Mo₂Nb₂S₁₀W, Re_Mo (site 2 of 2) in a sheet, site fraction 1/4; r²SCAN; lattice constant a 3.257 Å; lattice constant b 28.20 Å; height between the outermost atoms 3.136 Å; mean distance from the doped site to its 6 nearest neighbours 2.396 Å; change in area per atom -0.621 %
tetragonal zircon BiVO4 [I41/amd], Ga substituting for V, 1 in 6; PET-OMAD-S (machine-learned potential); substitution energy 5.94 eV
copper molybdate-III; M06-SX (remark: not the ground state); computed widest gap near the Fermi level 3.371 eV; computed gap between filled and empty levels 3.371 eV; largest spin moment on one atom 0.785 μB
NiGe [P6/mmm], (10-10) surface, 14.3 Å film; TASK; computed band gap 0.00 eV
Ag₃Al₄Ba₂In [P4̄m2, no. 115], neutral V_Ba, supercell size: 30 atoms, reference: pure elements; HSE06 (remark: doubtful: it includes the strain energy of another functional's geometry); formation energy 3.30 eV
CrB-type ScSi [Cmcm], Bi substituting for Sc, 25% Bi; optB88-vdW; density of states within about 0.4 eV of the Fermi level 0.526 states/eV per atom
Ag₃SiTe₄ [Pmn2₁, no. 31]; PBEsol; volume 29.3 Å³ per atom
Ca2Pd6As3 [P31m], neutral As-on-Pd antisite (10-fold site), 33-atom cell; TM; density of states within about 0.4 eV of the Fermi level 0.376 states/eV per atom
TiCo5 [Cmmm], (100) surface, 7.0 Å film; r²SCAN (remark: doubtful); mean distance to the nearest neighbour 2.431 Å; distance between the film's outermost nuclei 5.420 Å; shortest distance between two atoms 2.390 Å
NbCu2 [I4/mmm], (100) surface, 4.1 Å film; PBEsol; computed band gap 0.00 eV
Nb₂Ru₆VZn₃ [Immm, no. 71]; AM05 (remark: doubtful: it includes the strain energy of another functional's geometry); formation energy -0.21 eV per atom
C₄HfTa₃ [I4/mmm, no. 139]; PBEsol; density of states within about 0.4 eV of the Fermi level 0.287 states/eV per atom